Zr2SnS3Se3 in P3m1 by r²SCAN+rVV10 → density 4.829 g/cm^3, avg. NN distance rNN 2.626 Å, lattice constant a 3.729 Å, unit-cell parameter c 18.11 Å, avg. NN distance at the Zr site (6 neighbors) 2.655 Å
Zr2MnIr2CuAl2 in P-4m2 by PBEsol → density 10.26 g/cm^3, avg. NN distance rNN 2.677 Å, lattice constant a 4.372 Å, unit-cell parameter c 6.262 Å, avg. NN distance at the Cu site (8 neighbors) 2.707 Å
strontium platinum antimonide SrPt4Sb6 in C2/c by r2SCAN → density 9.831 g/cm^3, avg. NN distance rNN 2.677 Å, lattice constant a 9.283 Å, lattice parameter b 8.963 Å, unit-cell parameter c 12.98 Å, lattice parameter β (conventional cell) 91.42 °
AsSe2 in R-3m by r²SCAN+D3(BJ) → density 5.546 g/cm^3, avg. NN distance rNN 2.601 Å, lattice constant a 3.604 Å, unit-cell parameter c 37.19 Å, avg. NN distance at the As site (6 neighbors) 2.601 Å
BrF2I3Li2 in I4mm by r2SCAN → density 3.767 g/cm^3, avg. NN distance rNN 2.571 Å, lattice constant a 5.368 Å, unit-cell parameter c 15.68 Å, avg. NN distance at the Li site (4 neighbors) 2.689 Å
molybdenum ruthenium nickel silicide MoRu3NiSi7 in Pmm2 by r2SCAN → density 6.132 g/cm^3, avg. NN distance rNN 2.405 Å, lattice constant a 3.744 Å, lattice parameter b 8.109 Å, unit-cell parameter c 5.837 Å, avg. NN distance at the Ru site (8 neighbors) 2.460 Å
iron iodide FeI3 in C2/m by r²SCAN+rVV10 → density 5.168 g/cm^3, avg. NN distance rNN 2.766 Å, lattice constant a 6.961 Å, lattice parameter b 12.05 Å, unit-cell parameter c 7.069 Å, lattice parameter β (conventional cell) 108.8 °
AsCa2I in P3m1 by PBEsol → density 3.512 g/cm^3, avg. NN distance rNN 2.947 Å, lattice constant a 4.393 Å, unit-cell parameter c 7.980 Å, avg. NN distance at the As site (6 neighbors) 2.907 Å
calcium oxide CaO2 in I41/amd by r2SCAN → density 2.377 g/cm^3, avg. NN distance rNN 2.025 Å, lattice constant a 3.691 Å, unit-cell parameter c 14.78 Å, shortest Ca nearest-neighbor distance 2.168 Å; vs measured: CaO2 (I4/mmm): density = 3.23 g/cm³
Hf2S7Se3Zr3 in P3m1 by r²SCAN+D3(BJ) → density 5.185 g/cm^3, avg. NN distance rNN 2.585 Å, lattice constant a 3.684 Å, unit-cell parameter c 29.75 Å, avg. NN distance at the Hf site (6 neighbors) 2.574 Å
iron indium germanide Fe6InGe in P4/mmm by r2SCAN → density 8.325 g/cm^3, avg. NN distance rNN 2.589 Å, lattice constant a 3.767 Å, unit-cell parameter c 7.347 Å, avg. NN distance at the In site (12 neighbors) 2.687 Å
intermetallic W2Co3Al3 in P4mm by r2SCAN → density 9.974 g/cm^3, avg. NN distance rNN 2.505 Å, lattice constant a 3.750 Å, unit-cell parameter c 7.405 Å, avg. NN distance at the W site (12 neighbors) 2.651 Å